At the r2SCAN meta-GGA level, triclinic BaAl2TeO6 in No. 2 shows a ΔEf of -2.6 eV per atom.
At the r²SCAN+rVV10 level, monoclinic La2CoTiS5 (lanthanum cobalt titanium sulfide) in No. 11 shows a ΔEf of -1.9 eV per atom.
According to r²SCAN+rVV10, cubic AgTe2 (silver telluride) in No. 205 has a ΔEf of 0.0 eV per atom.
At the r2SCAN meta-GGA level, orthorhombic Cu2PtSi (copper platinum silicide) in No. 62 shows a ΔEf of -0.2 eV per atom.
At the r2SCAN meta-GGA level, Na2La2TaV3O12 in C2 shows a ΔEf of -3.0 eV per atom.
According to r2SCAN meta-GGA, hexagonal Ga5Ge3 (gallium germanide) in No. 191 has a ΔEf of 0.2 eV per atom.
According to r2SCAN meta-GGA, rhombohedral intermetallic HfTiCrMn3 in No. 160 has a ΔEf of -0.1 eV per atom.
At the r2SCAN meta-GGA level, triclinic PrZn3WN5 (praseodymium zinc tungsten nitride) in No. 1 shows a ΔEf of -0.6 eV per atom.
According to r2SCAN meta-GGA, orthorhombic ZnPdScF7 (zinc palladium scandium fluoride) in No. 18 has a ΔEf of -2.9 eV per atom.
At the r²SCAN+U level, HfV2O5 in Cc shows a ΔEf of -3.0 eV per atom.
At the r2SCAN meta-GGA level, hexagonal Zr3Be3Si2B in No. 189 shows a ΔEf of -0.7 eV per atom.
At the r²SCAN+U level, NiPd2O3 in C2/c shows a ΔEf of -0.8 eV per atom.